First-principles data

We ran DFT (r2SCAN) on CuAg$_{4}$Ga$_{2}$ in Cmmm and found that its absorption of a small sphere in water (400 to 700 nm) is 18 μm²/μm³ and its absorption of a small sphere in water (700 to 1350 nm) is 3.0 μm²/μm³.
We ran DFT (r2SCAN) on Y$_{2}$Sc$_{3}$S$_{6}$ in C2/m (remark: metallic, and in good metals electrons carry most of the heat) and found that its bulk over shear modulus is 1.53, its longitudinal sound speed is 6.49 km/s, its transverse sound speed is 3.84 km/s, its mean sound speed is 4.25 km/s, its Debye temperature is 461 K and its minimum lattice thermal conductivity is 1.0 W/(m K).